{"formula": "Bi3LaSr3", "sg": "#198", "case": "temperature: 600, carriers: electrons, doping: 19", "xc": "DFT-r2SCAN", "AMSET n-type PF_best/PF_worst at 600 K and the optimal doping for the best axis": 1.0, "peak dimensionless figure of merit for electron carriers at 600 K with an assumed phonon thermal conductivity κ_ph": 0.46, "conduction-band deformation potential [eV]": 2.0, "ion-clamped dielectric constant passed to AMSET": 12.4}